Computed values

Nb_4 cluster on low-cristobalite SiO2(101) with 4.9 single silanol groups per square nanometre, most stable cluster geometry obtained, surface reaction not included by GGA-PBEsol (remark: the same calculation in r2SCAN+rVV10 missed its lab check; may include a change of the surface itself; rests on an intact structure that is metastable against reacting with the surface; a lower structure may have been missed; the program warned about an electronic state) -> binding energy per atom against free atoms (positive if bound) 4.47 eV
Sn_n cluster (n = 5) adsorbed on a 1T-phase HfS2 monolayer, most stable cluster geometry obtained, surface reaction not included by GGA-PBEsol (remark: the same calculation in r2SCAN+rVV10 missed its lab check; the program warned about an electronic state) -> binding energy per atom against free atoms (positive if bound) 2.88 eV
a 5-atom Ni cluster on monolayer 1T-PtSe2, lowest form found, unreacted with the surface by rev-vdW-DF2 (remark: the same calculation in r2SCAN+rVV10 missed its lab check; rests on an intact structure that is metastable against reacting with the surface; the program warned about an electronic state; the flat form isn't level) -> binding energy per atom against free atoms (positive if bound) 3.28 eV